First-principles data

* Rb₂Np₃RuO₁₂ [P1̄, #2]: r2SCAN+U V_zz(Rb) 0.31 ×10²¹ V/m², asymmetry parameter η of the Rb EFG tensor 0.30, size of the Rb NMR quadrupolar coupling C_Q 1.00 MHz, maximum rubidium nuclear quadrupole resonance (NQR) frequency 0.507 MHz, V_zz(Ru) 8.14 ×10²¹ V/m², asymmetry parameter η of the Ru EFG tensor 0.19